DFT results

Within rev-vdW-DF2, TaCp(CO)2 adsorbed on N-terminated ε-TaN(10-11) is found to have a length of the longest C-O bond within the adsorbed species of 1.34 Å. the gas-phase reaction Sn(OiPr)4 → Sn(OH)(OiPr)3 + propene was studied in transition-state theory on PBE0-D3(BJ) (remark: not checked against measurements), where its log10 k_uni (s⁻¹) in the high-pressure limit at 200 °C equals -12.2, its log10 k_uni (s⁻¹) in the high-pressure limit at 300 °C equals -7.5 and its log10 k_uni (s⁻¹) in the high-pressure limit at 400 °C equals -4.2.